Task: estimate the MGGAC result for the (100) surface of KInTe2 (space group I4/mcm) (4.3 Å film).
Answer: theoretical band gap 2.94 eV